Computed values

Mg₂NiIr₅B₂ [P4/mbm]; r2SCAN, from the optical spectrum; plasma energy of the free electrons: 4.18 eV
Ti2TaC [C2/m], (201) surface; r²SCAN (remark: perhaps lowered by a distortion); surface energy: 2.15 J/m2
3R-moly disulfide [R3m]; r2SCAN+rVV10; formation energy: -1.00 eV/atom [expt.: MoS2 (molybdenite, C7, P63/mmc): formation enthalpy -276.1 kJ/mol (298.15 K)]
Sc3Te2S2 [C2/m]; r²SCAN; density: 4.52 g/cm³; energy above competing phases: 51 meV/atom; cohesive energy: 5.00 eV/atom; states at Fermi level: 0.30 per eV per atom
Ga₂Te₂Se [Cc]; phonons at Γ and the response to a field (r2SCAN+rVV10); static permittivity, as AMSET was given it: 11.9; polar phonon's effective energy: 20 meV
HfZr₂C₃ [P3̄m1]; r²SCAN; magnetic moment: 0.00 μB/atom
Sn₃GeO₅ [P2₁]; r2SCANh, of the electrons alone, at long wavelengths; birefringence: 0.063; refractive index: 2.281
ZnAlF5·2H2O [Imma]; r2SCAN+D4; formation energy: -2.30 eV/atom
perite (PbBiO₂Cl); the Wannier-Mott model (on r2SCAN's masses and permittivity) (remark: by the Wannier-Mott model); calculated binding energy of the exciton that the optical gap counts: 0.15 eV
CaUPt₂Ge₂ [Pmn2₁], wavelength: 633, thickness: 10; r2SCAN, from the optical spectrum; plasma energy of the free electrons: 1.37 eV
dolomite-type BaTi(BO3)2 [R-3]; HSE; calculated least direct gap: 4.24 eV
BiRhS [P2₁3]; HSE06+D3; magnetic moment: 0.00 μB/atom
Lu₂ZnSe₄ (310) surface [Fd3̄m]; r²SCAN; surface energy: 0.67 J/m2
Nd₅AsSe₄ (010) surface [Immm]; r²SCAN; surface energy: 0.60 J/m2
CaF2-type cobalt disilicide, gap: HSE06, wavelength: 193, period: 100, width: 30, height: 150; PBEsol, with independent particles; film's refractive index n at 193 nm: 2.28; film's extinction coefficient k at 193 nm: 3.45
Cu₂HgGeSeS₃ [Cm], gap: own, wavelength: 589, thickness: 500; r²SCAN; calculated height of the onset of absorption above the band gap: 0.02 eV; calculated Kane energy of the transition across the least direct gap: 2.40 eV; refractive index at 589 nm: 3.30; birefringence at 589 nm: 0.149
Ta2V2C3 [C2/m]; r²SCAN; calculated band gap: 0.00 eV
GeW₂O₈ (011) surface [P2/c]; r²SCAN; surface energy: 0.33 J/m2
Bi4ZnO9 [P2/c]; r²SCAN; lattice thermal conductivity in its best direction at 300 K by the Boltzmann equation in r2SCAN: 1.76 W/(m K)
MnCo₂Al₄ [R3̄m]; r²SCAN; largest atomic moment: 3.17 μB; magnetisation: 0.00 T; size of the spin polarisation at Fermi level: 0.00 %; lead of parallel spins over the best other order: -15 meV per magnetic atom
BaCuSn₂ [Cmcm]; r2SCAN+rVV10; formation energy: -0.53 eV/atom
epsilon-gallium monotelluride [P6̄m2]; r²SCAN; density: 5.14 g/cm³; energy above competing phases: -91 meV/atom; cohesive energy: 2.99 eV/atom [expt.: GaTe (monoclinic, C2/m): density 5.44 g/cm³]
SrCa₃Sn₄O₁₂ [Pm]; HSE; calculated band gap: 4.03 eV
InTi₄N₃ [P6₃/mmc]; r²SCAN; product of λ and the phonons' mean square energy in r2SCAN, with any correction for spin-orbit coupling: 325 meV²; logarithmic mean energy of the phonons that couple in r2SCAN, with any correction for spin-orbit coupling: 32.5 meV
NaCl-type barium polonide; Boltzmann equation in r2SCAN; share of the lattice thermal conductivity that is tunnelling between modes at 300 K by the Boltzmann equation in r2SCAN: 1.00 %; ratio of the best direction's lattice thermal conductivity to the worst's at 300 K by the Boltzmann equation in r2SCAN: 1.00; lattice thermal conductivity in its worst direction at 300 K by the Boltzmann equation in r2SCAN: 5.59 W/(m K); mean width of the phonons, as a share of their frequency, at 300 K by the Boltzmann equation in r2SCAN: 1.10 %; mean lattice thermal conductivity at 300 K by the Boltzmann equation in r2SCAN: 5.59 W/(m K); mean lattice thermal conductivity in r2SCAN at 300 K in grains of 20 nm: 2.15 W/(m K)
Ba₃RuO₆ [P2₁/c]; HSE; calculated least direct gap: 1.36 eV
Cu₂GaAlS₄ [I4̄]; HSE; calculated band gap: 2.61 eV
YMoN2 [Pnma], (012) surface; r²SCAN; work function: 3.66 eV
CaGa₄O₇ [C2/c], temperature: 300, mass of: Ca, mass: 87.6; Boltzmann equation in r2SCAN, with Ca's mass set to 87.6; share of the lattice thermal conductivity that is tunnelling between modes at 300 K by the Boltzmann equation in r2SCAN, with one element's mass changed: 6.61 %; share of the heat-carrying phonons' scattering that is by four-phonon collisions at 300 K by the Boltzmann equation in r2SCAN, with one element's mass changed: 7.9 %; free path beyond which half of the heat is carried at 300 K by the Boltzmann equation in r2SCAN, with one element's mass changed: 42.0 nm; lattice thermal conductivity along a at 300 K by the Boltzmann equation in r2SCAN, with one element's mass changed: 5.53 W/(m K); lattice thermal conductivity along b at 300 K by the Boltzmann equation in r2SCAN, with one element's mass changed: 5.35 W/(m K); lattice thermal conductivity along c at 300 K by the Boltzmann equation in r2SCAN, with one element's mass changed: 8.09 W/(m K)
Sc₂In₂Se [R3̄m]; r²SCAN; formation energy: -0.86 eV/atom
rhombohedral LaOF [R-3m], (0001) surface; r²SCAN; ionization potential: 6.00 eV
Ta₅Al₃B [P6₃/mcm]; r²SCAN; formation energy: -0.45 eV/atom